| Crystal | Symmetry | Theory | Calculated minimum direct band gap [eV] | expt. |
|---|---|---|---|---|
| rhombohedral Ru₄GeSi₃ | R3 | DFT-r2SCAN | 0.369 | - |
| cubic Zr₃N₄ | I4̄3d | HSE06@PBE | 2.872 | Zr3N4 (cubic (c-Zr3N4), I-43d): band gap = 1.6 eV |